Calculated properties

compound & symmetry & theory & formation energy [eV per atom] \\
\hline
LaY & R-3m & PET-OMat-S (machine-learned potential) & 0.01 \\